Computed values

## β-Si3N4 (P63/m), interstitial Ta
DD-RSH-CAM results
dNN(Ta–N) at q = +4: 2.23 Å
dNN(Ta–N) at q = +3: 2.34 Å
dNN(Ta–N) at q = +2: 2.37 Å
dNN(Ta–N) at q = +1: 2.40 Å
dNN(Ta–N) at q = 0: 2.43 Å
dNN(Ta–N) at q = -1: 2.46 Å